Computed values

(Zn, Ti) co-doped layered hexagonal AlN with 8.33% Zn and 8.33% Ti on the cation sites, layers held flat, epitaxially strained to the (0001) plane of the wurtzite phase at -2% biaxial strain, single Al40Zn4Ti4N48 SQS; r2SCAN+rVV10; mean Al charge state from Bader partitioning, positive for electron loss 2.52 e; mean Zn charge state from Bader partitioning, positive for electron loss 1.11 e; mean Ti charge state from Bader partitioning, positive for electron loss 2.04 e; mean N charge state from Bader partitioning, positive for electron loss -2.37 e
(In, Gd) co-doped layered hexagonal AlN with 12.5% In and 12.5% Gd on the cation sites, layers held flat, fully relaxed Al36In6Gd6N48 supercell, one special quasi-random structure; r2SCAN+rVV10; mean Al charge state from Bader partitioning, positive for electron loss 2.50 e; mean Gd charge state from Bader partitioning, positive for electron loss 1.86 e; mean In charge state from Bader partitioning, positive for electron loss 1.61 e; mean N charge state from Bader partitioning, positive for electron loss -2.31 e
rock salt AlN with Ga on 12.5% of the cation sites and Y on 12.5% of the cation sites, stress-free, one quasi-random Al36Ga6Y6N48 cell; r2SCAN+rVV10; mean Al charge state from Bader partitioning, positive for electron loss 2.52 e; mean Y charge state from Bader partitioning, positive for electron loss 1.99 e; mean Ga charge state from Bader partitioning, positive for electron loss 1.71 e; mean N charge state from Bader partitioning, positive for electron loss -2.35 e
cubic rocksalt (B1) AlN with calcium and tin substituting 8.33% and 8.33% of the cations, respectively, fully relaxed Al40Ca4Sn4N48 supercell, one special quasi-random structure; r2SCAN+rVV10; mean Al charge state from Bader partitioning, positive for electron loss 2.53 e; mean Sn charge state from Bader partitioning, positive for electron loss 2.23 e; mean Ca charge state from Bader partitioning, positive for electron loss 1.39 e; mean N charge state from Bader partitioning, positive for electron loss -2.41 e
zincblende AlN containing substitutional Hf (2.08 at.%, cation basis) and C (2.08 at.%, anion basis), fully relaxed Al47HfCN47 supercell, one special quasi-random structure; r2SCAN+rVV10; mean Al charge state from Bader partitioning, positive for electron loss 2.49 e; mean Hf charge state from Bader partitioning, positive for electron loss 2.17 e; mean N charge state from Bader partitioning, positive for electron loss -2.48 e; mean C charge state from Bader partitioning, positive for electron loss -2.66 e
nonpolar layered hexagonal AlN with its layers held flat and zinc substituting for 4.17% of the cations and oxygen for 4.17% of the anions, fully relaxed Al46Zn2N46O2 supercell, one special quasi-random structure; r2SCAN+rVV10; mean Al charge state from Bader partitioning, positive for electron loss 2.53 e; mean Zn charge state from Bader partitioning, positive for electron loss 1.19 e; mean N charge state from Bader partitioning, positive for electron loss -2.51 e; mean O charge state from Bader partitioning, positive for electron loss -1.73 e
(Ga, Gd) co-doped layered hexagonal AlN with 4.17% Ga and 4.17% Gd on the cation sites, layers held flat, fully relaxed Al44Ga2Gd2N48 supercell, one special quasi-random structure; r2SCAN+rVV10; mean Al charge state from Bader partitioning, positive for electron loss 2.52 e; mean Ga charge state from Bader partitioning, positive for electron loss 1.71 e; mean Gd charge state from Bader partitioning, positive for electron loss 1.85 e; mean N charge state from Bader partitioning, positive for electron loss -2.46 e
lithium and phosphorus co-doped zinc blende AlN, 8.33 at.% Li and 8.33 at.% P on the cation sublattice, fully relaxed Al40Li4P4N48 supercell, one special quasi-random structure; r2SCAN+rVV10; mean Al charge state from Bader partitioning, positive for electron loss 2.49 e; mean P charge state from Bader partitioning, positive for electron loss 3.43 e; mean Li charge state from Bader partitioning, positive for electron loss 0.87 e; mean N charge state from Bader partitioning, positive for electron loss -2.44 e